Heusler Fe2TiSn (Fm-3m, #225) / DFT (PBE) / density: 8.40 g/cm³ / cohesive energy: 4.83 eV/atom / states at Fermi level: 0.06 per eV per atom
Rb3CrI5Cl (Pm, #6) / r2SCAN+rVV10 / density: 4.05 g/cm³ / energy above competing phases: 62 meV/atom / cohesive energy: 2.84 eV/atom
Na2MgSiO4 (Pc, #7) / DFT (r2SCAN) / density: 2.68 g/cm³ / energy above competing phases: -9 meV/atom / cohesive energy: 5.16 eV/atom
Cs2BaGe4 (R3m) / DFT (r2SCAN) / volume: 36.3 Å³/atom
FeZrF6 (P-1) / r2SCAN+U / net moment: 0.00 μB/atom
Hf3Os3Si2As (P-6, #174) / DFT (r2SCAN) / energy of formation: -0.85 eV/atom
BaCaZn2 (Pmmn) / DFT (r2SCAN) / net moment: 0.00 μB/atom
Sc4I3Cl3 (Cm, #8), gap: HSE06, wavelength: 589, thickness: 500 / r2SCAN+rVV10 / theoretical Kane energy of the transition across the least direct gap: 0.16 eV